formula  space group  theory  remark  energy relative to the P42/mnm phase [meV per atom]
wurtzite ZnO  -  DFT (LDA)  -  -36.41
hcp Ta  P6₃/mmc, No. 194  DFT-PBE  doubtful: it includes the strain energy of another functional's geometry  282.7